HSE06 run on tetragonal LaFeAsO, (113) slab, 0.5 As (out of Fe2As2) termination above La, from the bulk band edges finished: surface EA = 2.4 eV